DFT results

orthorhombic perovskite KNbO₃, under an applied pressure of 5 GPa by vdW-DF2 → conduction-band effective mass 0.49 m0
Tl3NaS2 (space group P-4m2) by HLE16 → conduction-band effective mass 0.34 m0
tetragonal CO₂ (space group P4₂/mnm), under an applied pressure of 1.5 GPa by SCAN+rVV10 → conduction-band effective mass 0.78 m0
monoclinic ordered GeTe₀.₅S₁.₅ (space group C2) by revTPSS → conduction-band effective mass 0.45 m0